Calculated properties

TaVC (tantalum vanadium carbide) in No. 156 by the RPA on formation and cohesion (on r²SCAN's orbitals) => formation energy by the RPA -0.56 eV per atom
BaZrO3 (110) (Pm-3m)/SiB3 (010) (Imma) by r²SCAN+rVV10 => shortest distance across 1.68 Å
BaF2 (110) (Fm-3m)/InGaSb2 (100) (P-4m2) [zincblende (110)] by r²SCAN+rVV10 => work of separation 0.596 J/m², shortest distance across 1.98 Å, interface dipole -1.94 eV
BaZrO3 (100) (Pm-3m)/Ba3In2O6 (001) (I4/mmm) by r²SCAN+rVV10 => work of separation 2.68 J/m², shortest distance across 2.07 Å, interface dipole 0.873 eV
TiN (001) coating on ZrSiO4 (101) (zircon structure) by r²SCAN+rVV10 => spacing 2.08 Å
PdSi (111) (Pnma)/ZnTe (110) (F-43m) by r²SCAN+rVV10 => shortest distance across 2.48 Å, interface dipole -0.123 eV
Fm-3m LaS(100) on Fm-3m TiN(100) by r²SCAN+rVV10 => work of separation 1.17 J/m², shortest distance across 2.67 Å, contact potential -0.779 eV
AlGaN2 (010) (Pmc2_1) [wurtzite (10-10)] on top of TeO3 (10-11) (R-3c) by r²SCAN+rVV10 with HSE06 band edges => valence offset (film less substrate) 2.08 eV, conduction offset (film less substrate) 3.33 eV